AlN (P63mc), wurtzite structure, under a constant hydrostatic pressure of 4 GPa, in tension along [0001], other stresses relaxed, stress and strain counted from the hydrostatic state by DFT-r2SCAN => volume change at 1% tensile strain 0.6 %, volume change at 2.5% tensile strain 1.5 %, volume change at 5% tensile strain 3.2 %, volume change at 7.5% tensile strain 5.1 %, volume change at 10% tensile strain 7.1 %, volume change at 12.5% tensile strain 9.2 %
gallium monoarsenide (GaAs) (F-43m), under a constant hydrostatic tension of 2 GPa, in shear on (111) along [11-2], other stresses relaxed, stress and strain counted from the hydrostatic state by DFT-r2SCAN => relative volume change at 21% shear strain -0.7 %, relative volume change at 24.5% shear strain -1.0 %, relative volume change at 28% shear strain -1.3 %, relative volume change at 31.5% shear strain -1.9 %, relative volume change at 35% shear strain -2.6 %, relative volume change at 38.5% shear strain -3.3 %
Si (Fd-3m), in tension along [210], other stresses relaxed by DFT-r2SCAN => volume change at 1% tensile strain 0.5 %, volume change at 2.5% tensile strain 1.4 %, volume change at 5% tensile strain 2.7 %, volume change at 7.5% tensile strain 4.1 %, volume change at 10% tensile strain 5.5 %, volume change at 12.5% tensile strain 6.7 %
iridium (Ir) (Fm-3m), in shear on (111) along [-1-12], other stresses relaxed by DFT-r2SCAN (remark: past the first instability in r2SCAN) => relative volume change at 17.5% shear strain 2.0 %, relative volume change at 19.1% shear strain 2.4 %, relative volume change at 21% shear strain 2.9 %, relative volume change at 24.5% shear strain 3.8 %
silicon(IV) oxide (SiO2) (P3_121), α-quartz structure, in biaxial tension in (11-20), equal strains in the plane, free along its normal by DFT-r2SCAN => volumetric strain under a biaxial strain of 16% 20.6 %, volumetric strain under a biaxial strain of 18% 22.1 %, volumetric strain under a biaxial strain of 20% 23.4 %, volumetric strain under a biaxial strain of 22% 24.6 %, volumetric strain under a biaxial strain of 24% 25.8 %
Rh (Fm-3m), in biaxial tension in (100), equal strains in the plane, free along its normal by DFT-r2SCAN (remark: run without spin, though a magnetic state lies lower at the highest stress; past the first instability in r2SCAN) => volumetric strain under a biaxial strain of 8% 8.0 %, volumetric strain under a biaxial strain of 9.3% 8.8 %, volumetric strain under a biaxial strain of 10% 9.1 %, volumetric strain under a biaxial strain of 10.5% 9.1 %, volumetric strain under a biaxial strain of 11% 9.0 %, volumetric strain under a biaxial strain of 12% 8.2 %
aluminium oxide (Al2O3) (R-3c), corundum-type structure, in compression along [10-10], other stresses relaxed by DFT-r2SCAN (remark: past the first instability in r2SCAN) => (V − V0)/V0 at 20% strain in compression -11.4 %, (V − V0)/V0 at 22% strain in compression -12.6 %, (V − V0)/V0 at 24% strain in compression -13.9 %, (V − V0)/V0 at 25% strain in compression -14.5 %, (V − V0)/V0 at 25.5% strain in compression -14.3 %
lithium metaniobate (LiNbO3) (R3c), LiNbO3-type structure, in compression along [0001], other stresses relaxed by DFT-r2SCAN (remark: past the first instability in r2SCAN) => (V − V0)/V0 at 18% strain in compression -9.6 %, (V − V0)/V0 at 20% strain in compression -11.1 %, (V − V0)/V0 at 22% strain in compression -13.1 %, (V − V0)/V0 at 24% strain in compression -15.4 %, (V − V0)/V0 at 26% strain in compression -17.8 %, (V − V0)/V0 at 26.5% strain in compression -18.4 %